| formula | symmetry | case | method | remark | result |
|---|---|---|---|---|---|
| Al4Sb3As | P-43m | Ba on Al's site, an ordered alloy | DFT-HSE06 | not converged with the cell's size; spin-orbit coupling matters here, and is left out; a charge may not be stable; not checked against measurements | (+/0) CTL above the VBM 0.07 eV; (+/0) CTL below the CBM 1.36 eV |
| m-ZrO2 | - | pair made of an oxygen vacancy defect and scandium incorporated on the zirconium sublattice, most favourable atomic arrangement for each defect charge | DD-r2SCAN | its two charges lie on unlike sites or axes; not checked against measurements | (+/0) CTL above the VBM 4.35 eV; dε(+1/0)/dP, referenced to the VBM 3 meV/GPa; linear pressure coefficient of E_CBM − ε(+1/0) -1 meV/GPa |
| extra beryllium atom in porous organosilicate glass (SiCOH) with a 2:3 methyl-to-Si ratio | - | average of the lowest-energy sites of the cells | DD-PBE0 on r2SCAN geometries | not checked against measurements; the glass is a bond-switching model | (2+/0) CTL above the VBM 5.23 eV |
| zinc-blende SiGe | - | pair made of a germanium vacancy defect and phosphorus incorporated on the germanium sublattice, ordered alloy, total magnetic moment 1 μB for q = 0 and 0 μB for q = -1 | DD-r2SCAN | the same atoms are lower as another defect; it has rearranged away from the named sites | (0/−) CTL above the VBM 0.53 eV; (0/−) CTL below the CBM 0.57 eV |
| an extra Co atom in amorphous Y2O3 | - | mean over cells' lowest sites | DD-PBE0 on r2SCAN geometries | not checked against measurements; a learned potential made the glass | (3+/2+) CTL above the VBM 1.79 eV; (2+/+) CTL above the VBM 3.46 eV; (+/0) CTL above the VBM 4.54 eV |
| corundum (Al2O3) | - | pair made of copper in an interstitial position and carbon incorporated on the oxygen sublattice, most favourable atomic arrangement for each defect charge | DD-r2SCAN | the spin is unsure; not checked against measurements | (+/0) CTL above the VBM 4.87 eV; dε(+1/0)/dP, referenced to the VBM 5 meV/GPa; linear pressure coefficient of E_CBM − ε(+1/0) 45 meV/GPa |
| zinc-blende GaP | F-43m, #216 | hydrogen in an interstitial position, total spin moment of 1 μB in the 0 charge state and 0 μB in the -1 charge state, with a metastable structure in the -1 charge state | HISS | one charge is never the lowest (negative U); this method missed its lab check | (0/−) CTL above the VBM 1.90 eV; (0/−) CTL below the CBM 0.64 eV |
| C | Fd-3m, #227 | pair made of oxygen on a lattice site and beryllium on a lattice site, total magnetization (μB): 1 for q = -1, 0 for q = -2 | DFT-r2SCAN | this method missed its lab check | (−/2−) CTL above the VBM 4.04 eV; (−/2−) CTL below the CBM 0.32 eV |
| monoclinic HfO2 | P21/c, #14 | pair made of silicon incorporated on the hafnium sublattice and niobium incorporated on the hafnium sublattice, total spin moment of 2 μB in the -1 charge state and 1 μB in the -2 charge state, with a metastable structure in the -1 charge state | DD-r2SCAN | may be a broken-symmetry spin state | (−/2−) CTL above the VBM 4.80 eV; (−/2−) CTL below the CBM 1.78 eV |
| α-Bi2Se3 | - | arsenic in an interstitial position | DFT-HSE06 | a lower state may be missing; spin-orbit coupling matters here, and is left out; a charge may not be stable; the guest may have taken a host atom's site; this method missed its lab check | (+/−) CTL above the VBM 0.79 eV; (+/−) CTL below the CBM 0.05 eV |
| PbZrO3 | Pbam | Fe on Pb's site, on the 4g site with 4 O neighbours at a mean 2.50 Å | r2SCAN with HSE06 band edges | less sure for a partly filled d or f shell; a charge may not be stable; the host's gap is unsure; this method missed its lab check | (2−/4−) CTL above the VBM 3.82 eV; (2−/4−) CTL below the CBM 0.03 eV |
| ScAl7N8 | Cm | Li on Sc's site, an ordered alloy | DFT-HSE06 | the carriers may be the host's own; a charge may not be stable; the host's gap may be too narrow | (3+/+) CTL above the VBM 0.41 eV; (3+/+) CTL below the CBM 4.94 eV; (+/0) CTL above the VBM 0.76 eV; (+/0) CTL below the CBM 4.59 eV |
| ZnInGaO4 | R3m, #160 | cobalt incorporated on the indium sublattice | DFT-HSE06 | less sure for a partly filled d or f shell; the host's gap may be too narrow; this method missed its lab check | (+/0) CTL above the VBM 0.64 eV; (+/0) CTL below the CBM 2.42 eV; (0/−) CTL above the VBM 2.05 eV; (0/−) CTL below the CBM 1.00 eV |
| beta-Ga2O3 | - | pair made of an oxygen interstitial and hafnium incorporated on the gallium sublattice, most favourable atomic arrangement for each defect charge | DD-r2SCAN | not checked against measurements | (+/−) CTL above the VBM 3.12 eV; dε(+1/-1)/dP, referenced to the VBM 10 meV/GPa; linear pressure coefficient of E_CBM − ε(+1/-1) 34 meV/GPa |
| hafnon (HfSiO4) | - | platinum incorporated on the silicon sublattice | r2SCAN with HSE06 band edges | spin-orbit coupling matters here, and is left out; less sure for a partly filled d or f shell; the host's gap may be too narrow | (−/2−) CTL above the VBM 4.21 eV; (−/2−) CTL below the CBM 3.04 eV |
| InAl3P4 | P-43m, #215 | vanadium incorporated on the aluminum sublattice, ordered phase of the alloy | r2SCAN with HSE06 band edges | less sure for a partly filled d or f shell; the host's gap may be too narrow; this method missed its lab check | (+/0) CTL above the VBM 0.49 eV; (+/0) CTL below the CBM 1.91 eV; (0/−) CTL above the VBM 1.99 eV; (0/−) CTL below the CBM 0.41 eV |
| GaAl3P4 | P-43m, #215 | gold incorporated on the gallium sublattice, ordered phase of the alloy | r2SCAN with HSE06 band edges | spin-orbit coupling matters here, and is left out; less sure for a partly filled d or f shell | (+/0) CTL above the VBM 0.31 eV; (+/0) CTL below the CBM 2.00 eV; (0/−) CTL above the VBM 1.00 eV; (0/−) CTL below the CBM 1.30 eV; (−/2−) CTL above the VBM 1.45 eV; (−/2−) CTL below the CBM 0.86 eV |
| 4H-SiC | P63mc | Cl on C's site next to a vacancy of Si, on the hexagonal site of Si and the quasi-cubic site of C, net spin 1 μB at charge +2 and 2 μB at charge +1 | DFT-r2SCAN | the spin is unsure; may be a broken-symmetry spin state; this method missed its lab check | (2+/+) CTL above the VBM 0.44 eV; (2+/+) CTL below the CBM 2.17 eV |
| rutile SnO2 | P42/mnm, #136 | pair made of tantalum incorporated on the tin sublattice and nitrogen incorporated on the oxygen sublattice, most favourable atomic arrangement for each defect charge | DFT-HSE06 | the pair may not be bound; its two charges lie on unlike sites or axes; not checked against measurements | (+/0) CTL above the VBM 1.54 eV; dε(+1/0)/dP, referenced to the VBM -7 meV/GPa; linear pressure coefficient of E_CBM − ε(+1/0) 62 meV/GPa |
| orthorhombic Sb2Se3 | Pnma | interstitial W | r2SCAN+rVV10 with HSE06 band edges | a lower state may be missing; spin-orbit coupling matters here, and is left out; less sure for a partly filled d or f shell; a charge may not be stable | (5+/4+) CTL above the VBM 0.54 eV; (5+/4+) CTL below the CBM 0.87 eV; (4+/3+) CTL above the VBM 0.62 eV; (4+/3+) CTL below the CBM 0.79 eV; (−/3−) CTL above the VBM 1.15 eV; (−/3−) CTL below the CBM 0.26 eV |
| one F adatom on the Se-terminated face of free-standing Janus WSSe monolayer (2H phase) | - | - | r2SCAN+rVV10 | such values missed their lab check | (+/0) CTL above the VBM -0.18 eV; (+/0) CTL below the CBM 2.03 eV; vacuum-aligned ε(+1/0) -5.84 eV; (0/−) CTL above the VBM 0.54 eV; (0/−) CTL below the CBM 1.31 eV; vacuum-aligned ε(0/-1) -5.13 eV |
| zinc-blende ZnSe | F-43m | vacancy of Se next to a vacancy of Zn, in its lowest form at each charge | DFT-HSE06 | not checked against measurements | (+/0) CTL above the VBM 0.09 eV; dε(+1/0)/dP, referenced to the VBM -33 meV/GPa; linear pressure coefficient of E_CBM − ε(+1/0) 105 meV/GPa |
| MgZnSe2 | P-4m2 | interstitial Au, an ordered alloy | r2SCAN+rVV10 with HSE06 band edges | a lower state may be missing; spin-orbit coupling matters here, and is left out; less sure for a partly filled d or f shell; the host's gap may be too narrow | (+/−) CTL above the VBM 2.35 eV; (+/−) CTL below the CBM 0.59 eV |
| c-BN | - | pair made of a boron vacancy defect and beryllium incorporated on the boron sublattice, most favourable atomic arrangement for each defect charge | DFT-HSE06 | the spin is unsure; the pair may not be bound; not checked against measurements | (0/−) CTL above the VBM 0.94 eV; dε(0/-1)/dP, referenced to the VBM -5 meV/GPa; linear pressure coefficient of E_CBM − ε(0/-1) 8 meV/GPa |
| Mo-substitutional Ni in freestanding ML 2H-MoSe2 | - | - | rev-vdW-DF2 | such values missed their lab check | (+/0) CTL above the VBM 0.08 eV |
| Fe_Hf in free-standing monolayer 1T-HfSe2 | - | - | rev-vdW-DF2 | such values missed their lab check | (−/2−) CTL above the VBM 0.76 eV; (−/2−) CTL below the CBM -0.19 eV; vacuum-aligned ε(-1/-2) -4.93 eV |
| 1T-HfS2 | P-3m1, #164 | carbon incorporated on the hafnium sublattice | DD-RSH-CAM | - | (2+/0) CTL above the VBM 0.56 eV; (2+/0) CTL below the CBM 1.51 eV |
| Fe_Zr in free-standing monolayer 1T-ZrSe2 | - | - | DFT-HSE06 | such values missed their lab check | (−/2−) CTL above the VBM 1.03 eV; (−/2−) CTL below the CBM 0.17 eV; vacuum-aligned ε(-1/-2) -5.15 eV |
| anatase TiO2 | I41/amd | Co on Ti's site, net spin 1 μB at charge 0 and 2 μB at charge -1, in a metastable form at charge -1 | DFT-r2SCAN | the same atoms are lower as another defect; a lower electronic state was found; this method missed its lab check | (0/−) CTL above the VBM 1.37 eV; (0/−) CTL below the CBM 1.16 eV |
| cubic Sc2O3 | - | platinum in an interstitial position | r2SCAN with HSE06 band edges | a lower state may be missing; spin-orbit coupling matters here, and is left out; less sure for a partly filled d or f shell; an unsure finite-size correction; a charge may not be stable; the host's gap may be too narrow | (4+/3+) CTL above the VBM 1.69 eV; (4+/3+) CTL below the CBM 4.00 eV; (3+/2+) CTL above the VBM 1.80 eV; (3+/2+) CTL below the CBM 3.89 eV |
| diamond cubic Si | - | pair made of tellurium on a lattice site and tin on a lattice site, total magnetization (μB): 1 for q = +1, 0 for q = 0 | HISS | depends on the cell's size; this method missed its lab check | (+/0) CTL above the VBM 1.32 eV; (+/0) CTL below the CBM 0.10 eV |
| wurtzite AlN | - | pair made of sulfur incorporated on the nitrogen sublattice and gallium incorporated on the aluminum sublattice, most favourable atomic arrangement for each defect charge | DD-r2SCAN | not checked against measurements | (+/0) CTL above the VBM 5.73 eV; dε(+1/0)/dP, referenced to the VBM 16 meV/GPa; linear pressure coefficient of E_CBM − ε(+1/0) 28 meV/GPa |